DFT results

With DFT (r2SCAN), we obtain for an O atom (bonded to 1 Ga and 2 Zn; 2.55 Å from the defect) at interstitial H (charge -1; as H on metal; nearest metals In at 1.9 Å, Ga at 2.0 Å, Zn at 2.6 Å, Ga at 3.1 Å and Zn at 3.4 Å) in amorphous form of InGaZnO4 (remark: not checked against measurements; a learned potential made the glass; usually not the lowest form at this charge; without the cell's charged background, about 0.2 eV higher per unit of positive charge; with the core hole its sign may differ) an initial-state oxygen 1s core-electron binding energy minus its mean value in the film without defects of -0.64 eV and an initial-state contribution to the O 1s binding energy shift, referenced to the same atom with no defect present of 0.10 eV.